Computed values

decomposition of adsorbed Ti(NH2)Br4 to adsorbed TiBr4 and adsorbed NH2 on N/Ti-terminated TiN(100) was studied in rev-vdW-DF2, where its Ti–N distance in the transition state, breaking bond equals 2.93 Å, its TS imaginary mode frequency with a frozen slab (absolute value) equals 157 cm⁻¹, its net charge on the adsorbate at the saddle point (Bader partitioning) equals -1.19 e and its change in forward activation energy on including zero-point energy equals -0.01 eV.